orthorhombic K2FeO4 (space group Pnma, no. 62), compare: mixture; LDA against the same mixture relaxed again; LDA energy relative to the mixture of competing phases -229 meV atom⁻¹
Sn2GeAs2 (space group R-3m), compare: mixture; LDA against the same mixture relaxed again; LDA energy relative to the mixture of competing phases 62 meV atom⁻¹
HfMo3O8 (space group P63mc), compare: mixture; LDA against the same mixture relaxed again; LDA energy relative to the mixture of competing phases 136 meV atom⁻¹
tetragonal Li2NdAgBi (space group P4/nmm, no. 129), compare: mixture; LDA against the same mixture; LDA energy relative to the mixture of competing phases 13 meV atom⁻¹
hexagonal LiGa2 (space group P63/mmc, no. 194), compare: mixture; LDA against the same mixture; LDA energy relative to the mixture of competing phases 0.0 meV atom⁻¹
orthorhombic InWO4 (space group Pnma, no. 62), compare: mixture; LDA against the same mixture relaxed again; LDA energy relative to the mixture of competing phases 126 meV atom⁻¹